Crystal	Space group	System	Theory	Remark	Surface formation energy [J m-2]
platinum tetrafluoride	Fdd2	(100) face, 11.6 Å thick film	DFT-PBEsol	-	0.98
ordered Sn0.5Si0.5O2	Cmmm	(010) face, 16.1 Å thick film	DFT-r2SCAN	-	1.47
PtPdSi2	Pmc21	(010) surface, 12.2 Å film	vdW-DF	doubtful: it includes the strain energy of another functional's geometry	1.69
NiFe	Pmma	(001) face, 8.6 Å thick film	EAM (force field)	-	1.57
TaW3	Cmmm	(010) surface, 9.0 Å film	DFT-PBEsol	-	3.37
Al2Cu	Immm	(001) face, 8.3 Å thick film	DFT-PBEsol	-	1.07
MoCr2Si6	C222	(001) surface, 12.9 Å film	DFT-PBE	doubtful	1.89
ordered Nb0.5Ta0.5Si	Amm2	(010) face, 4.9 Å thick film	PET-MAD-S 1.6 (machine-learned potential)	-	2.29